First-principles data

At the HISS level, a Ge dangling bond (backed by two Si and one Ge) with added NH2 near the interface of SiO2 on relaxed Si0.25Ge0.75(001) (depth in Si0.25Ge0.75 = 1.4 Å, relative to interface 1) (remark: one site in one model; the site was built around H, so may be tight; a lower structure may be missing; the passivant also bonds to other atoms; its depth differs with its charge; not checked against measurements) shows a free-radical NH2 binding energy (positive for binding), total charge 0 unchanged of 2.75 eV, an E_bind (> 0 for bound) with respect to free NH2•, EF at VBM(Si0.25Ge0.75) of 2.70 eV, an energy released on binding a free NH2 radical, Fermi level at the middle of the Si0.25Ge0.75 band gap of 2.75 eV and a binding energy of NH2 (positive for bound) referenced to the free NH2 radical, EF at the conduction-band minimum of Si0.25Ge0.75 of 2.42 eV.